Q: What does DFT (PBEsol) give for K2Sb2STeSe2 (space group P1)?
A: The energy of mixing ΔE_mix (reference states: K2Sb2SSe3 and K2Sb2STe3, both in space group P1) is -1.128 meV per atom.